{"compound": "amorphous In-Ga-Zn oxide (In:Ga:Zn = 3:2:1)", "system": "Ga atom (bonded to 4 O; to 5 O without the defect; 2.06 Å from the defect) at an O vacancy (charge +2; the missing O was bonded to 2 In and 1 Ga; nearest metals Ga at 2.1 Å, In at 2.4 Å, In at 2.4 Å, In at 3.5 Å and Ga at 3.7 Å)", "method": "r²SCAN", "remark": "not checked against measurements; a learned potential made the glass; without the cell's charged background, about 0.2 eV higher per unit of positive charge; with the core hole its sign may differ", "initial-state ΔBE(Ga 1s) vs. the Ga mean in the defect-free film [eV]": 0.19, "change in the atom's initial-state Ga 1s binding energy on introducing the defect [eV]": 0.62}
{"compound": "amorphous SiO2 surface with 4.1 OH nm⁻²", "system": "etch step (*O)3Si(OH) + HF(g) + NH3(g) → (*O)2SiF(OH) + *OH + NH3(g) (HF breaking the Si-O back bond, with NH3 as the proton's relay), site with one Si atom initially bonded to four O atoms (1.60, 1.63, 1.64, 1.64 Å), 1.45 nm² surface cell", "method": "rev-vdW-DF2//r2SCAN+rVV10", "remark": "not checked against measurements; a proton is already shared or passed in the adsorbed state; one patch of a glass that a learned potential made; one site of one small amorphous model; the surface is metastable, as it has a lower form", "total adsorption energy of both molecules before reaction, negative if bound [eV]": -1.81}
{"compound": "wurtzite GaN", "space_group": "P63mc", "system": "Mg on Ga's site next to interstitial Be, charge +1, Cs symmetry, local vibrational mode: the 5th highest of 8, in a phonon gap", "method": "r²SCAN", "remark": "its lab check passed, but had no case like this", "ν_harm [cm-1]": 476, "ν̃_harm (¹⁴N → ¹⁵N at an N 1.71 Å from the defect Be) [cm-1]": 469}
{"compound": "theta-aluminum(III) oxide", "system": "substitutional magnesium on the aluminum site (Mg_Al), charge 0, spin 1/2, on the Al site with 6 O at a mean 1.93 Å, about C1 symmetry, nucleus: O with 3 Al at 1.76 to 1.90 Å, 2.94 Å from the atom with the most spin", "method": "HSE06", "remark": "HSE06, which gave the structure, may spread the hole too far", "¹⁷O isotropic hyperfine coupling constant [MHz]": -6.17, "A_dip(¹⁷O) (A∥ = A_iso + 2A_dip) [MHz]": -6.61, "oxygen-17 quadrupole coupling constant (QCC) [MHz]": 2.45, "electric field gradient asymmetry parameter": 0.26, "local spin population from Voronoi analysis [electrons]": 0.036, "atomic s spin population ρ_s (PAW sphere) [electrons]": 0.001}
{"compound": "gaseous Mo(EtCp)(NO)", "system": "name: (ethylcyclopentadienyl)(nitrosyl)molybdenum", "method": "binary-encounter-Bethe (BEB) theory on G0W0 levels//ωB97X-D3(BJ)", "remark": "not checked against measurements; a ground state's spin is unsure", "peak electron-impact total ionization cross section (TICS) [Å²]": 28.1, "incident electron energy at maximum ionization cross section [eV]": 72}
{"compound": "bare Ru(0001) surface", "system": "band of the umbrella of CH3 bonded to N (one mode per cell) at the reacting site after the step NMe2* → NMe* + CH3* (earlier: NMe2 is adsorbed alone), cell area 1.0 nm²", "method": "r2SCAN+rVV10", "remark": "such values missed their lab check in r2SCAN+rVV10; the product may have lower forms", "ν̃_harm [cm-1]": 1403}
{"compound": "O-doped wurtzite Al0.75Sc0.25N with O on 6.25% of anion sites and charge-compensating vacancies on 2.08% of cation sites", "system": "biaxially strained (+3%) (0001) film, single Al35Sc12N45O3 SQS, coherent polarization reversal through the layered hexagonal phase", "method": "r2SCAN+rVV10", "remark": "this method missed its lab check; real films switch at far lower fields", "E_c (intrinsic, max. path slope, forward) [MV/cm]": 14.6, "E_c (intrinsic, max. path slope, backward) [MV/cm]": 13.0}
{"compound": "amorphous oxide of In and Ga in the atomic ratio 2:1", "system": "In atom (bonded to 5 O at 2.08 to 2.16 Å), pristine structure from quench run 5", "method": "HSE06 on r2SCAN geometries", "remark": "such values missed their lab check, which had only other elements; a learned potential made the glass", "indium-115 quadrupolar coupling C_Q [MHz]": -64}